Simulation summary

## Rh3Cu4 [I4/mmm]
r²SCAN results
partial DOS of Rh 4d states at EF per eV and Rh atom: 1.42
partial DOS of Cu 3d states at EF per eV and Cu atom: 0.21

## Na2CrIr2S6 [C2/m]
r²SCAN results
partial DOS of Cr 3d states at EF per eV and Cr atom: 0.13
partial DOS of Ir 5d states at EF per eV and Ir atom: 1.19
partial DOS of S 3p states at EF per eV and S atom: 0.39

## CuAuZn2 [I4/mmm]
r²SCAN results
partial DOS of Cu 3d states at EF per eV and Cu atom: 0.079
partial DOS of Au 5d states at EF per eV and Au atom: 0.056
partial DOS of Zn 3d states at EF per eV and Zn atom: 0.005

## ZrNbFe4 [F-43m]
r²SCAN results
partial DOS of Zr 4d states at EF per eV and Zr atom: 0.76
partial DOS of Nb 4d states at EF per eV and Nb atom: 1.43
partial DOS of Fe 3d states at EF per eV and Fe atom: 0.56

## ordered RuGa0.75Al0.25 [Pmmm]
r²SCAN results
partial DOS of Ru 4d states at EF per eV and Ru atom: 1.48
partial DOS of Ga 4s states at EF per eV and Ga atom: 0.008
partial DOS of Ga 4p states at EF per eV and Ga atom: 0.13
partial DOS of Al 3p states at EF per eV and Al atom: 0.14

## Y2IrAg [Fm-3m]
r²SCAN results
partial DOS of Y 4d states at EF per eV and Y atom: 0.58
partial DOS of Ir 5d states at EF per eV and Ir atom: 0.40
partial DOS of Ag 4d states at EF per eV and Ag atom: 0.065

## CaNiSn3 [Cmmm]
r²SCAN results
partial DOS of Ca 3d states at EF per eV and Ca atom: 0.28
partial DOS of Ni 3d states at EF per eV and Ni atom: 0.37
partial DOS of Sn 5s states at EF per eV and Sn atom: 0.028
partial DOS of Sn 5p states at EF per eV and Sn atom: 0.26

## Ti2PdAl [Cmmm]
r²SCAN results
partial DOS of Ti 3d states at EF per eV and Ti atom: 0.85
partial DOS of Pd 4d states at EF per eV and Pd atom: 0.34
partial DOS of Al 3p states at EF per eV and Al atom: 0.21

## La6NiRhIr2 [R3]
r²SCAN results
partial DOS of La 5d states at EF per eV and La atom: 0.71
partial DOS of La 4f states at EF per eV and La atom: 0.076
partial DOS of Ni 3d states at EF per eV and Ni atom: 0.23
partial DOS of Rh 4d states at EF per eV and Rh atom: 0.17
partial DOS of Ir 5d states at EF per eV and Ir atom: 0.16

## V3Ni4Si4 [Immm]
r²SCAN results
partial DOS of V 3d states at EF per eV and V atom: 0.70
partial DOS of Ni 3d states at EF per eV and Ni atom: 0.35
partial DOS of Si 3p states at EF per eV and Si atom: 0.13

## V4CoGaC2 [P-6m2]
r²SCAN results
partial DOS of V 3d states at EF per eV and V atom: 0.72
partial DOS of Co 3d states at EF per eV and Co atom: 0.35
partial DOS of Ga 4s states at EF per eV and Ga atom: 0.002
partial DOS of Ga 4p states at EF per eV and Ga atom: 0.056
partial DOS of C 2p states at EF per eV and C atom: 0.028

## Sr2AuGa4Ge3 [P-4m2]
r²SCAN results
partial DOS of Sr 4d states at EF per eV and Sr atom: 0.26
partial DOS of Au 5d states at EF per eV and Au atom: 0.083
partial DOS of Ga 4s states at EF per eV and Ga atom: 0.094
partial DOS of Ga 4p states at EF per eV and Ga atom: 0.27
partial DOS of Ge 4s states at EF per eV and Ge atom: 0.068
partial DOS of Ge 4p states at EF per eV and Ge atom: 0.19

## PdPt4Ag4 [I4/mmm]
r²SCAN results
partial DOS of Pd 4d states at EF per eV and Pd atom: 0.46
partial DOS of Pt 5d states at EF per eV and Pt atom: 0.87
partial DOS of Ag 4d states at EF per eV and Ag atom: 0.094

## Mo2Fe3Co [P63/mmc]
r²SCAN results
partial DOS of Mo 4d states at EF per eV and Mo atom: 1.08
partial DOS of Fe 3d states at EF per eV and Fe atom: 0.72
partial DOS of Co 3d states at EF per eV and Co atom: 0.76

## RbCoOs2O8 [C2/m]
r²SCAN+U results
partial DOS of Co 3d states at EF per eV and Co atom: 0.28
partial DOS of Os 5d states at EF per eV and Os atom: 0.84
partial DOS of O 2p states at EF per eV and O atom: 0.26

## orthorhombic copper germanium selenide [Imm2]
r²SCAN results
partial DOS of Cu 3d states at EF per eV and Cu atom: 0.11
partial DOS of Ge 4s states at EF per eV and Ge atom: 0.044
partial DOS of Ge 4p states at EF per eV and Ge atom: 0.060
partial DOS of Se 4p states at EF per eV and Se atom: 0.11